Calculated properties

| Formula | Symmetry | Method | Remark | Result |
|---|---|---|---|---|
| InMg3Cu8GdSi3Te4Se12 | Pm | r2SCAN | the magnetic order is undecided | net magnetic moment 0.22 μB/atom |
| HfLi2Se3 | C2/m | r2SCAN | - | density 5.79 g/cm³; energy above competing phases -37 meV/atom; cohesive energy 4.38 eV/atom |